First-principles data

## monoclinic Co2 Mn5 [C2/m]
DFT (r2SCAN) results
bulk modulus: 109 GPa

## monoclinic O7 Ti2 V2 [C2/m]
r2SCAN+U results
atomic volume: 12.1 Å3/atom

## Cs2MoS4 [Pnma], (001) surface
r2SCAN+rVV10 results
ionization potential: 5.16 eV

## monoclinic Co2 Dy4 Mg3 [P2/m], non-spin-polarized
DFT (r2SCAN) results
remark: 4f levels left out
calculated VBM–CBM gap: 0.00 eV

## cubic Sc1 Tc2 W1 [Fm-3m]
DFT (r2SCAN) results
bulk modulus: 231 GPa

## tetragonal Pt2 Si2 Sm1 [P4/nmm]
DFT (r2SCAN) results
E_form: -1.19 eV atom⁻¹

## cubic Ta3 W13 [Pm-3m]
DFT (r2SCAN) results
shear elastic modulus: 140 GPa
elastic modulus (E): 363 GPa

## tetragonal Mg2 O4 Ru1 [P4122], double counting: following, bands: r2scan, kelvin: 600
r2SCAN+DMFT at 600 K results
magnetic-ion contribution to the states at the poorer edge of the DMFT gap (0 if there is no gap or a wide band sets it): 76 %

## monoclinic Ca1 Fe1 La1 Mo1 O6 [Pc]
r2SCAN+U results
density: 5.82 g/cm³
ΔE vs. competing phases: 17 meV/atom

## hexagonal ordered Sr0.5Ca0.5P [P-62m], (10-10) surface plane
r2SCAN+rVV10 results
surface energy: 1.13 J/m²

## tetragonal Ru3 Zn1 Zr8 [P422]
DFT (r2SCAN) results
calculated VBM–CBM gap: 0.00 eV

## RbTlGeS3 [C2/m]
G₀W₀@r2SCAN results
lowest direct r2SCAN+G0W0 bandgap: 3.64 eV
difference between the direct and fundamental band gaps (G0W0 from r2SCAN): 0.38 eV

## cubic Mg1 Ni4 Y1 [F-43m]
DFT (r2SCAN) results
shear elastic modulus: 63 GPa
elastic modulus (E): 163 GPa

## orthorhombic O8 V3 Zn1 [Iba2]
r2SCAN+U results
remark: the magnetic order is undecided
maximum atomic magnetic moment μ_max: 0.70 Bohr magnetons
net magnetization: 0.079 T
energy gain of the FM state over the most stable alternative spin configuration: 0.0 meV per magnetic atom

## tetragonal La2 Mn1 Sb4 [P-4m2]
DFT (r2SCAN) results
density: 6.57 g/cm³
ΔE vs. competing phases: 35 meV/atom
cohesion energy: 3.96 eV atom⁻¹
DOS at EF: 0.34 per eV per atom

## orthorhombic Cd1 Cs1 La1 Te3 [Cmcm]
DFT (r2SCAN) results
density: 5.17 g/cm³
ΔE vs. competing phases: -22 meV/atom
cohesion energy: 3.47 eV atom⁻¹
experiment: density = 5.404 g/cm³ (orthorhombic, calculated from X-ray cell)

## orthorhombic Cd1 Cs1 Lu1 Te3 [Cmcm]
r2SCAN+rVV10 results
E_form: -1.24 eV atom⁻¹

## hexagonal TlCu(CO3)(OH) [P63/m]
r2SCAN+rVV10 results
E_form: -1.14 eV atom⁻¹

## rhombohedral Co4 Ge1 Mn3 [R-3m]
DFT (r2SCAN) results
bulk modulus: 208 GPa

## monoclinic Rh7 Si4 Tb3 [C2/m], (111) surface plane
DFT (r2SCAN) results
E_vac − EF: 3.75 eV

## monoclinic Au2 Y5 [C2/c]
DFT (r2SCAN) results
density: 7.02 g/cm³
ΔE vs. competing phases: 28 meV/atom
cohesion energy: 4.50 eV atom⁻¹
DOS at EF: 0.84 per eV per atom

## monoclinic C2 F6 [C2/m], (011) surface plane
r2SCAN+D4 results
surface energy: 0.07 J/m²

## Li6MgNi7O16 [P-1]
DFT (r2SCAN) results
shear elastic modulus: 65 GPa
elastic modulus (E): 165 GPa

## Heusler Co2MnSb, (210) surface plane
DFT (r2SCAN) results
surface energy: 1.82 J/m²

## monoclinic Hf1 O9 V3 [C2]
r2SCAN+U results
shear elastic modulus: 39 GPa
elastic modulus (E): 100 GPa

## BeSeO4 [I-4], (100) surface
DFT (r2SCAN) results
surface energy: 0.51 J/m²

## monoclinic Ge1 Sc2 Te4 [C2/m]
r2SCAN+rVV10 results
magnetic moment per atom: 0.00 Bohr magnetons per atom

## tetragonal Ca1 In6 Ni4 [I-42m]
the RPA on formation and cohesion (on r2SCAN's orbitals) results
atomisation energy per atom within the random phase approximation (RPA): 3.31 eV atom⁻¹

## Hf4NiGa [P4/mcc], (211) surface
DFT (r2SCAN) results
E_vac − EF: 4.15 eV

## YZr2N3 [P-3m1]
DFT (r2SCAN) results
calculated VBM–CBM gap: 0.00 eV

## ZrNb2C2 [R-3m]
DFT (r2SCAN) results
E_form: -0.75 eV atom⁻¹

## Ca2Ta2O6F [Fd-3m]
DFT (r2SCAN) results
maximum atomic magnetic moment μ_max: 0.17 Bohr magnetons
net magnetization: 0.08 T
abs(P(EF)): 83 %
energy gain of the FM state over the most stable alternative spin configuration: 19 meV per magnetic atom